According to ωB97X-D3(BJ), gaseous ZrCl4(NMe3)⁺ (doublet, in loosely held pieces, cation of: tetrachloro(trimethylamine)zirconium) has a minimum internuclear distance r_min(Zr–Cl) of 2.289 Å and a Zr–N distance of 4.166 Å. According to ωB97X-D3(BJ), gaseous ZrCl4(py)⁻ (doublet, anion of: tetrachloro(pyridine)zirconium) has a shortest center-to-ligand Zr-Cl distance of 2.400 Å, a maximum Zr–Cl distance (central atom to ligand) of 2.445 Å, a Zr–N distance of 2.100 Å, a smallest chlorine–zirconium–chlorine angle of 89 °, a largest Cl–Zr–Cl bond angle of 180 ° and a smallest chlorine–zirconium–nitrogen angle of 90 °. At the ωB97X-D3(BJ) level, gaseous ZrCl3(Me-amd)⁺ (doublet, cation of: trichloro(N,N'-dimethylacetamidinato)zirconium) shows a shortest center-to-ligand Zr-Cl distance of 2.299 Å, a maximum Zr–Cl distance (central atom to ligand) of 2.314 Å, a shortest center-to-ligand Zr-N distance of 2.305 Å, a maximum Zr–N distance (central atom to ligand) of 2.326 Å, a smallest chlorine–zirconium–chlorine angle of 109 ° and a largest Cl–Zr–Cl bond angle of 114 °. According to ωB97X-D3(BJ), gaseous ZrCl4(OH2) (name: aquatetrachlorozirconium) has a shortest center-to-ligand Zr-Cl distance of 2.323 Å, a maximum Zr–Cl distance (central atom to ligand) of 2.359 Å, a Zr–O distance of 2.372 Å, a smallest chlorine–zirconium–chlorine angle of 98 °, a largest Cl–Zr–Cl bond angle of 123 ° and a smallest chlorine–zirconium–oxygen angle of 78 °.